β-Si<sub>3</sub>N<sub>4</sub>(0001) surface bearing 6.0 NH<sub>2</sub> and 6.0 NH per nm², with adsorbed SiH<sub>2</sub>, 0.67 intact molecules per nm² / rev-vdW-DF2//r²SCAN+rVV10 (remark: not checked against measurements) / E<sub>slab</sub>+ads − E<sub>slab</sub> − E<sub>ads</sub>,free: -1.69 eV
polar orthorhombic (space group No. 29) HfO<sub>2</sub> co-substituted with Y (6.25% of cation sites) and Si (3.12% of cation sites) plus compensating O-site vacancies (1.56% of O sites), 0 GPa, one Hf<sub>29</sub>Y<sub>2</sub>SiO<sub>63</sub> quasirandom supercell, spatially uniform +P to −P switching, tetragonal pathway / LDA (remark: the same calculation in r2SCAN+rVV10 missed its lab check; real films switch at far lower fields) / intrinsic E<sub>c</sub> from the steepest slope of the path (forward): 10.2 MV/cm / E<sub>c</sub> (intrinsic, max. path slope, backward): 7.4 MV/cm
atomic F adsorbed on α-cristobalite SiO2(101) with 4.9 Si-H per nm², coverage of 0.61 × 10¹⁴ cm⁻² / r²SCAN+rVV10 (remark: at best metastable, as a reacted form is lower in r2SCAN+rVV10; a bond of the surface opens) / net Bader charge of the adsorbate: -0.87 e / adsorption-induced vacuum level shift: 0.20 eV / modulus of the adsorbate's Hirshfeld-projected spin magnetic moment: 0.00 μB
gas-phase atomization of RuH to Ru + H / PBE0-D3(BJ)//ωB97X-D3(BJ) (remark: not checked against measurements; an atom's spin-orbit lowering may be too small) / BDE(0 K): 2.56 eV
gas-phase reaction HfF<sub>4</sub> + HCOOH → Hf(HCOO)F<sub>3</sub> + HF / ωB97M-V//ωB97X-D3(BJ) (remark: this method missed its lab check on transition metals' reaction enthalpies) / Δ<sub>r</sub>H(298 K): 9.1 kJ mol⁻¹ / Gibbs free energy change for the reaction at 100 °C and 1 bar: 13.3 kJ mol⁻¹ / Gibbs free energy change for the reaction at 200 °C and 1 bar: 14.7 kJ mol⁻¹ / Gibbs free energy change for the reaction at 300 °C and 1 bar: 16.0 kJ mol⁻¹ / Gibbs free energy change for the reaction at 400 °C and 1 bar: 17.3 kJ mol⁻¹
the gas-phase dissociative ionization e⁻ + VO2Cl → VO2 + Cl⁺ + 2 e⁻ / r²SCAN-D4//ωB97X-D3(BJ) (remark: not checked against measurements) / thermochemical onset at 0 K: 17.50 eV
isolated slab with 8 metal-atom layers built from bulk ferroelectric Pca21 Hf<sub>0.5</sub>Zr<sub>0.5</sub>O<sub>2</sub> in the (011) orientation, c is the polar axis, cation planes alternate between Hf and Zr, per 1×2 cell of 75 Å²: 3 × F⁻ addition on the positive surface, 3 × O-to-F exchange on the negative surface / LDA on r²SCAN+rVV10 geometries (remark: not checked against measurements; includes the effect of the field from its faces' net charge; rough, as the bare film leaves this phase) / reaction energy per pair of surface charges added to the bare film, consuming HF and releasing H<sub>2</sub>O (negative = favorable): -2.197 eV
gas-phase reaction AsMe2(OSiMe3) → AsMe2 + OSiMe3 / a collision-limit estimate on ωB97M(2)//PBE0-D3(BJ) (remark: not checked against measurements) / log₁₀ of the upper-bound high-pressure-limit rate coefficient in s⁻¹ at 200 °C: -22.2 / log₁₀ of the upper-bound high-pressure-limit rate coefficient in s⁻¹ at 300 °C: -15.0 / log₁₀ of the upper-bound high-pressure-limit rate coefficient in s⁻¹ at 400 °C: -10.0
Al substituting for Hf paired with an O vacancy at the 180° domain wall on (010) in polar orthorhombic (Pca2₁) Hf<sub>0.5</sub>Zr<sub>0.5</sub>O<sub>2</sub>, with the tetragonal pattern reversed and the polar layers in register, which is locally Pbca, cations ordered in planes that alternate along c, charge +1, defect at (0, 0, 0) and (-0.25, -0.25, -0.25) of the non-polar parent's cell, 3-fold O site, one defect per 53 Å² of wall / r²SCAN on r²SCAN+rVV10 geometries (remark: not checked against measurements; the defect partly reverses its neighbours; the defect changes its form as the wall passes; the defect's form is only metastable; uncorrected for its images' field, which can attract the wall) / abs(ΔE) between the two domains: 0.257 eV
tantalum nickel sulfide (Ta<sub>2</sub>NiS<sub>5</sub>) (Cmcm), r2SCAN-optimized geometry with lattice parameters a < b < c / r2SCAN (remark: without dispersion, so weakly bound layers or chains may lie too far apart; its Fermi surface is small, so slight doping could change this greatly; it has a gap, or nearly one, in some functional, so may be no metal) / Sharvin conductance per unit area through the (001) plane: 0.0111 ×10¹⁵ S/m² / Sharvin conductance per unit area through the (100) plane: 0.0372 ×10¹⁵ S/m² / Sharvin conductance per unit area through the (010) plane: 0.00489 ×10¹⁵ S/m² / Sharvin conductance per unit area through the (110) plane: 0.0360 ×10¹⁵ S/m² / Sharvin conductance per unit area through the (101) plane: 0.0364 ×10¹⁵ S/m² / Sharvin conductance per unit area through the (011) plane: 0.00916 ×10¹⁵ S/m²
isolated neutral Ba–Hg diatomic system, pair energy minus the sum of the isolated-atom energies, lowest state found / scalar-relativistic r²SCAN (remark: not checked against measurements) / interaction energy at a separation of 0.9 Å: 582.5 eV / interaction energy at a separation of 1 Å: 367.3 eV / interaction energy at a separation of 1.1 Å: 234.7 eV / interaction energy at a separation of 1.2 Å: 152.8 eV / interaction energy at a separation of 1.3 Å: 101.3 eV / interaction energy at a separation of 1.4 Å: 68.26 eV
Ru (0001), bare, reaction Ru(tmm)(CO)3 → Ru(tmm)(CO)2* + CO* (Ru(tmm)(CO)3 = tricarbonyl(trimethylenemethane)ruthenium) at a full inhibitor layer of benzaldehyde (bound by benzaldehyde → C7H5O* + ½ H2; 2.5 per nm²), less one molecule per cell,, 1.57 nm² surface unit cell / rev-vdW-DF2//r²SCAN+rVV10 (remark: not checked against measurements; the inhibitors move aside, over an unknown barrier; the top may be a constrained point on the way into the layer) / E<sub>TS</sub> relative to the separated reactants: -0.14 eV / change in transition-state energy due to the inhibitor (inhibited − uninhibited, most favorable site on each): 3.20 eV
CsCl-type PdIn, no grain boundaries, completely diffuse surface scattering, orientation average / PBEsol + a Boltzmann size-effect model (remark: not checked against measurements; its bulk resistivity comes from a calculation that missed its lab check) / electrical resistivity as a 5 nm thin film at 295 K: 20.7 uOhm cm / electrical resistivity as a 10 nm thin film at 295 K: 16.4 uOhm cm / electrical resistivity as a 20 nm thin film at 295 K: 14.1 uOhm cm / electrical resistivity as a 50 nm thin film at 295 K: 12.8 uOhm cm
an O vacancy in amorphous In-Ga-Zn oxide (In:Ga:Zn = 10:1:1), mean over 8 sites with 3 In around the O site / HSE06 (remark: a learned potential made the glass; not checked against measurements; the RPA puts such levels lower in energy; leaves out sites that trap nothing; some of its traps are shallow in r2SCAN, and may ionise in a larger cell) / E<sub>c</sub> − E(+2/0), both charge states taken after any downhill hop: -0.61 eV
Ga-doped SiGe (F-43m, 6.25% of Si sites substituted, 1.5×10²¹ cm⁻³), non-SOC calculation, ordered alloy host at its undoped r2SCAN lattice constants, periodic neutral impurity array / TASK on r²SCAN geometries (remark: not checked against measurements) / calculated E<sub>g</sub> (undoped host): 1.106 eV
bare TiN(100) surface, reaction Mo(PhEt)2 → C16H19Mo* + H* (by C-H scission, on the surface's metal atoms; Mo(PhEt)2 = bis(ethylbenzene)molybdenum) at a full inhibitor layer of bis(dimethylamino)dimethylsilane (bound by SiMe2(NMe2)2 → SiC4H12N* + C2H6N*; 1.1 per nm²), less one molecule per cell,, cell footprint 1.78 nm², gas pressure set to 10 Pa / transition-state theory on rev-vdW-DF2//r²SCAN+rVV10 (remark: not checked against measurements; a structure isn't fully relaxed; from a constrained structure, not a true saddle; with estimated vibrations) / log10 of the net rate per site in s⁻¹ at 150 °C, ignoring competing reactions: -4.4 / log10 of the net rate per site in s⁻¹ at 250 °C, ignoring competing reactions: -3.9 / log10 of the net rate per site in s⁻¹ at 350 °C, ignoring competing reactions: -3.6